Calculated properties

With r2SCAN+U shifted to the HSE06 gap, we obtain for FeV2O6 in C2/m a calculated onset above band gap of 0.19 eV, an onset of direct absorption at 10 per μm of 3.44 eV, a direct absorption at 589 nm of 0.73 per μm and an efficiency of an ideal solar cell 0.5 μm thick by direct absorption of 16.8 %.
Calculations on TcHg₂TlF₆ in P2₁/m with r2SCAN+rVV10 yield a mean Bader basin volume (Tl) of 30.3 Å³, a mean Bader basin volume (Hg) of 28.4 Å³, a mean Bader basin volume (Tc) of 10.5 Å³ and a mean Bader basin volume (F) of 15.2 Å³.
With r2SCAN, we obtain for IrCo₅Fe₂ in I4/mmm an interband ε2 (0.5 eV) of 90, an interband ε2 (0.75 eV) of 56, an interband ε2 (1 eV) of 46, an interband ε2 (1.25 eV) of 31, an interband ε2 (1.5 eV) of 25 and an interband ε2 (2 eV) of 21.
Calculations on SrPd2P3 in P21/c with r2SCAN yield a mean electron mass of 0.59 m_e.